Computed values

formula & space group & system & functional & remark & result \\
\hline
monoclinic hafnium(IV) oxide & - & vacancy–silicon defect pair (V$_{\mathrm{O}}$–Si$_{\mathrm{Hf}}$) & DFT (r2SCAN) & some electrons of Si_Hf–v_O(-4) may be the host's own & metastable (-4/-3) CTL above the VBM 4.33 eV \\
4H-carborundum & - & oxygen–oxygen defect pair (O$_{\mathrm{i}}$–O$_{\mathrm{C}}$) & hybrid DFT (HSE06) & - & metastable (+1/+2) CTL above the VBM 1.94 eV; metastable (+1/+2) CTL below the CBM 1.20 eV \\
zircon-type hafnium(IV) silicate & - & vacancy–lanthanum defect pair (V$_{\mathrm{O}}$–La$_{\mathrm{Hf}}$) & DFT (r2SCAN) & - & metastable (0/+1) CTL above the VBM 2.96 eV; metastable (-1/0) CTL above the VBM 2.70 eV \\
ordered Hf$_{0.5}$Zr$_{0.5}$O$_{2}$ & Pc, no. 7 & magnesium–gallium defect pair (Mg$_{\mathrm{Hf}}$–Ga$_{\mathrm{Hf}}$), ordered alloy phase & DFT (r2SCAN) & some electrons of Ga_Hf–Mg_Hf(-5) may be the host's own; Ga_Hf–Mg_Hf(-5) may not be converged; the host may rearrange around Ga_Hf–Mg_Hf(-5) & metastable (-5/-4) CTL above the VBM 4.63 eV \\
beta-Si3N4 & P63/m & Ge on Si's site next to Si on N's site & hybrid DFT (HSE06) & some electrons of Ge_Si–Si_N(-3) may be the host's own; Ge_Si–Si_N can rearrange into a lower defect & metastable (-3/-2) CTL above the VBM 5.11 eV; metastable (-3/-2) CTL below the CBM 0.66 eV \\
β-gallium sesquioxide & C2/m, no. 12 & oxygen–oxygen defect pair (O$_{\mathrm{i}}$–O$_{\mathrm{i}}$) & DFT (r2SCAN) & O_i–O_i(-4) may not be converged & metastable (-4/-3) CTL above the VBM 2.60 eV \\
corundum (aluminum(III) oxide) & - & chlorine–carbon defect pair (Cl$_{\mathrm{O}}$–C$_{\mathrm{Al}}$) & DFT (r2SCAN) & C_Al–Cl_O(-2) can rearrange into a lower defect; C_Al–Cl_O(-2) has rearranged away from the named sites; C_Al–Cl_O can rearrange into a lower defect & metastable (-2/-1) CTL above the VBM 4.52 eV \\
indium gallium zinc oxide & P2/m, no. 10 & vacancy–silicon defect pair (V$_{\mathrm{Ga}}$–Si$_{\mathrm{Ga}}$), ordered alloy phase & hybrid DFT (HSE06) & Si_Ga–v_Ga can rearrange into a lower defect & metastable (-1/0) CTL above the VBM 1.28 eV; metastable (-1/0) CTL below the CBM 1.70 eV; metastable (-2/-1) CTL above the VBM 1.37 eV; metastable (-2/-1) CTL below the CBM 1.61 eV \\
cubic yttrium sesquioxide & Ia$\bar{3}$, no. 206 & germanium–germanium defect pair (Ge$_{\mathrm{Y}}$–Ge$_{\mathrm{Y}}$) & DFT (r2SCAN) & some electrons of Ge_Y–Ge_Y(-4) may be the host's own; the host may rearrange around Ge_Y–Ge_Y(-4) & metastable (-4/-3) CTL above the VBM 4.41 eV \\
monoclinic zirconium(IV) oxide & - & nitrogen–hafnium defect pair (N$_{\mathrm{O}}$–Hf$_{\mathrm{Zr}}$) & DFT (r2SCAN) & - & metastable (+3/+4) CTL above the VBM 0.81 eV; metastable (+2/+3) CTL above the VBM 0.50 eV; metastable (+1/+2) CTL above the VBM 1.52 eV; metastable (0/+1) CTL above the VBM 0.81 eV; metastable (-1/0) CTL above the VBM 0.88 eV \\
cuprite (red copper oxide) & - & hydrogen–hydrogen defect pair (H$_{\mathrm{i}}$–H$_{\mathrm{i}}$) & hybrid DFT (HSE06) & - & metastable (-1/0) CTL above the VBM 1.95 eV; metastable (-1/0) CTL below the CBM 0.08 eV \\
c-boron nitride & - & sulfur–sulfur defect pair (S$_{\mathrm{N}}$–S$_{\mathrm{N}}$) & hybrid DFT (HSE06) & - & metastable (+1/+2) CTL above the VBM 5.18 eV; metastable (+1/+2) CTL below the CBM 0.61 eV; metastable (0/+1) CTL above the VBM 5.10 eV; metastable (0/+1) CTL below the CBM 0.69 eV \\
quartz-type germanium(IV) oxide & - & phosphorus–hafnium defect pair (P$_{\mathrm{Ge}}$–Hf$_{\mathrm{Ge}}$) & DFT (r2SCAN) & the host may rearrange around Hf_Ge–P_Ge(-1) & metastable (-1/0) CTL above the VBM 3.84 eV \\
wurtzite beryllium monoxide & - & oxygen divacancy (V$_{\mathrm{O}}$–V$_{\mathrm{O}}$) & DFT (r2SCAN) & v_O–v_O(+4) may not be converged & metastable (+3/+4) CTL above the VBM 1.94 eV \\
wurtzite AlN & P63mc & Si on Al's site & PBE0 & - & metastable (-1/0) CTL above the VBM 5.77 eV \\
zinc-blende gallium monoarsenide & - & vacancy–zinc defect pair (V$_{\mathrm{As}}$–Zn$_{\mathrm{Ga}}$) & hybrid DFT (HSE06) & the host may rearrange around Zn_Ga–v_As(-2) & metastable (-2/-1) CTL above the VBM 1.11 eV; metastable (-2/-1) CTL below the CBM 0.24 eV \\
rutile tin(IV) oxide & P4$_{2}$/mnm, no. 136 & vacancy–niobium defect pair (V$_{\mathrm{Sn}}$–Nb$_{\mathrm{Sn}}$) & DFT (r2SCAN) & Nb_Sn–v_Sn can rearrange into a lower defect & metastable (-2/-1) CTL above the VBM 0.85 eV \\
α-quartz silicon(IV) oxide & - & vacancy–zirconium defect pair (V$_{\mathrm{O}}$–Zr$_{\mathrm{Si}}$) & hybrid DFT (HSE06) & Zr_Si–v_O(+2) may not be converged & metastable (+1/+2) CTL above the VBM 3.90 eV; metastable (+1/+2) CTL below the CBM 3.88 eV \\
zinc-blende GaP & F-43m & Cd on Ga's site next to a vacancy of Ga & DFT (r2SCAN) & Cd_Ga–v_Ga(0) can rearrange into a lower defect; the host may rearrange around Cd_Ga–v_Ga(0); Cd_Ga–v_Ga can rearrange into a lower defect & metastable (-1/0) CTL above the VBM 0.98 eV \\
zirconium(IV) silicate & I4$_{1}$/amd, no. 141 & fluorine incorporated on the oxygen sublattice (F$_{\mathrm{O}}$) & PBE0 & - & metastable (0/+1) CTL above the VBM 6.17 eV \\
c-diindium trioxide & - & fluorine–carbon defect pair (F$_{\mathrm{O}}$–C$_{\mathrm{O}}$) & hybrid DFT (HSE06) & - & metastable (0/+1) CTL above the VBM 2.56 eV; metastable (0/+1) CTL below the CBM 0.04 eV; metastable (-1/0) CTL above the VBM 2.49 eV; metastable (-1/0) CTL below the CBM 0.11 eV \\